DFT results

bare W(110), H2O adsorbed on a full inhibitor layer of butanethiol (bound by BuSH → C4H9S* + ½ H2; 6.1 per nm²), 1.48 nm² cell by r²SCAN+rVV10 (remark: this method missed its lab check on layers' densities and losses; includes a rearrangement of the surface) -> molecular adsorption energy, E(surface + molecule) − E(surface) − E(molecule) -0.06 eV
TiN(111), with a full layer of O in the places of the next N, and H on one O in three, carrying the product of O-H* + Ru(EtCp)2 → O-Ru(EtCp)* + EtCpH, H2 adsorbed, lateral cell area: 0.93 nm² by optB88-vdW//r²SCAN+rVV10 (remark: not checked against measurements; the precursor's own reaction is doubtful; the reference surface relaxed to a lower form) -> molecular adsorption energy, E(surface + molecule) − E(surface) − E(molecule) -0.14 eV
a-HfO₂ (6.7 OH/nm²), tetraisopropoxohafnium adsorbed on a full inhibitor layer of aniline (bound by aniline + OH* → C6H6N* + H2O; 4.2 per nm²), lateral cell area: 1.19 nm² by ωB97M-V//r²SCAN+rVV10 (remark: not checked against measurements; crowded by its periodic images; one patch of a glass that a learned potential made) -> molecular adsorption energy, E(surface + molecule) − E(surface) − E(molecule) -1.22 eV
amorphous Si3N4 with 4.3 NH2 and 4.3 NH per nm², carrying the product of N-H* + CoCp2 → N-Co(C5H5)* + CpH, H2 adsorbed, 1.16 nm² cell by HSE06-D3(BJ)//r²SCAN+rVV10 (remark: not checked against measurements; a bond of the adsorbed molecule is much longer than in the gas; includes a rearrangement of the surface; one patch of a glass that a learned potential made; the precursor's own reaction is doubtful; the reference surface relaxed to a lower form; the slab has a lower form) -> molecular adsorption energy, E(surface + molecule) − E(surface) − E(molecule) -0.32 eV
bare Cu(111), H2O adsorbed on a full inhibitor layer of thiophene (bound by thiophene → C4H3S* + ½ H2; 4.7 per nm²), 1.48 nm² cell by RPBE//r²SCAN+rVV10 (remark: r2SCAN+rVV10 missed its lab check on layers' densities and losses; includes a rearrangement of the surface; the reference surface relaxed to a lower form) -> molecular adsorption energy, E(surface + molecule) − E(surface) − E(molecule) 0.04 eV
bare Ru(0001) surface, bis(ethylcyclopentadienyl)ruthenium adsorbed on a full inhibitor layer of phenol (bound by phenol → C6H5O* + ½ H2; 2.5 per nm²), lateral cell area: 1.57 nm² by rev-vdW-DF2//r²SCAN+rVV10 (remark: not checked against measurements) -> molecular adsorption energy, E(surface + molecule) − E(surface) − E(molecule) -0.83 eV
a-SiO₂ (4.1 OH/nm²), dicarbonyl(methylcyclopentadienyl)(nitrosyl)molybdenum adsorbed on a full inhibitor layer of bis(dimethylamino)dimethylsilane (bound by SiMe2(NMe2)2 + H* → SiC4H12N* + C2H7N; 2.1 per nm²), lateral cell area: 1.45 nm² by r²SCAN+rVV10 (remark: not checked against measurements; one patch of a glass that a learned potential made; the slab has a lower form) -> molecular adsorption energy, E(surface + molecule) − E(surface) − E(molecule) -0.77 eV
rutile SnO₂(110) terminated by 4.7 terminal and 4.7 bridging OH groups per nm², (cyclopentadienyl)tris(dimethylamido)hafnium adsorbed, lateral cell area: 1.29 nm² by r²SCAN+rVV10 (remark: not checked against measurements; an electron probably moves on adsorption; sensitive to the slab's thickness) -> molecular adsorption energy, E(surface + molecule) − E(surface) − E(molecule) -0.95 eV